First-principles data

Within hybrid DFT (HSE06), a native O interstitial next to Al-site La in alpha-Al<sub>2</sub>O<sub>3</sub> [#167] (charge -1, spin 1/2, about C1 symmetry, nucleus: Al with 7 O at 1.84 to 2.12 Å, 1.85 Å from the atom with the most spin) (remark: this charge is never the stable one) is found to have a quadrupole coupling eQVzz/h of ²⁷Al of 3.24 MHz, a field-gradient asymmetry η of 0.08, a net spin on the atom (in its Voronoi cell) of -0.007 electrons, a net s spin on the atom (in its PAW sphere) of -0.003 electrons and a net p spin on the atom (in its PAW sphere) of -0.003 electrons.